DFT results

r2SCAN+rVV10 on rescaled r2SCAN geometries gives vacancy-trapped carbon in Mo [#229] (carbon uptake from CH4 with H2 evolution, at a site bordered by 5 Mo, counting the cost of creating the vacancy) (remark: not checked against measurements) a solution energy without ZPE correction of 4.18 eV and a solution energy including r2SCAN zero-point energy of 3.61 eV.
r2SCAN+rVV10 gives the reaction N-H* + SiH4 → N-SiH3* + H2 (first ligand exchange) on β-Si3N4(0001) surface with 6.0 NH2/nm² and 6.0 NH/nm² (1.50 nm² supercell) a TS distance between the two H atoms that become bonded of 1.20 angstrom, a d(Si–N) at the TS (bond formed) of 1.83 angstrom, a d(N–H) at the TS (bond cleaved) of 1.18 angstrom, a d(Si–H) at the TS (bond cleaved) of 1.98 angstrom and a lower bound on ν‡ (imaginary mode, absolute value) of 1136 cm⁻¹.
ωB97M-V/SMD//B3LYP-D4 with no outer waters and a literature proton hydration energy gives the aqueous equilibrium [MoO2(C6H4O2)(OH)(H2O)]⁻ ⇌ [MoO3(C6H4O2)]²⁻ + H2O + H⁺ (ligand, in any protonation state: catecholate) (remark: this method missed its lab check; the method's mean absolute error on like measurements is 4.1 log units) an ionisation constant pKa at 25 °C of 7.1 and a standard Gibbs energy of reaction (ΔrG°) at 25 °C of 40.8 kJ/mol.
r2SCAN+rVV10 gives the reaction HfCl3* → HfCl2* + Cl* (further dissociation; following HfCl4 → HfCl3* + Cl*; the grafted Hf is bonded to three O of the surface) on clean wurtzite ZnO(10-10) surface (1.34 nm² supercell) (remark: not checked against measurements) a ΔE‡ of 0.05 eV and an activation energy for the back reaction of 0.47 eV.